According to HSE06, interstitial W diffusion in ordered crystalline InGaZnO4 (net charge +4) (remark: In r2SCAN a form with the displaced host atom further from the guest, or the host further rearranged, lies up to 0.8 eV below the lowest compact form; this method missed its lab check) has a diffusion barrier along [0 1 0] of 1.15 eV.
At the r²SCAN with HSE06 band edges level, a Nd-for-Sn substitution in TiSnO4 (I4_1md, no. 109) shows a N_unpaired (excluding 4f, q = +1) of 0.00, a N_unpaired (excluding 4f, q = 0) of 1 and a N_unpaired (excluding 4f, q = -1) of 0.00.
According to r²SCAN, the (100) facet of Cu2GaF6 (Pnnm, no. 58) (outermost layer 2 F, subsurface F) has a work function Φ of 5.79 eV.
At the HSE06 level, a P-for-Si substitution paired with a F-for-O substitution in zircon (ZrSiO4) shows a transition level (2+/0) above Ev of 3.86 eV and a transition level (2+/0) below Ec of 2.60 eV.
According to HSE06, an As-for-S substitution in 2H-GaS has an acceptor level (0/1-) above Ev of 0.54 eV and an acceptor level (0/1-) below Ec of 1.86 eV.
At the r²SCAN with HSE06 band edges level, an Ag interstitial in AgSbF6 (Ia-3, no. 206) (in the growth that favours it most) shows a formation energy with the Fermi level at midgap of 0.32 eV.
At the PBE0 level, a Hf-for-Al substitution paired with a Ga-for-Al substitution in theta-Al2O3 (C2/m, no. 12) shows a transition level (1+/1-) above Ev of 5.76 eV.
According to r²SCAN with HSE06 band edges, a B-for-Y substitution in C-type Y2O3 (site 8a at 0 0 0, in the growth that favours it most) (remark: further charges may be stable) has a ΔEf(q = +4) with the Fermi energy at the VBM of 0.25 eV, a ΔEf(q = +3) with the Fermi energy at the VBM of 0.82 eV, a ΔEf(q = +2) with the Fermi energy at the VBM of 1.70 eV, a ΔEf(q = +1) with the Fermi energy at the VBM of 1.81 eV and a ΔEf(q = 0) with the Fermi energy at the VBM of 3.19 eV.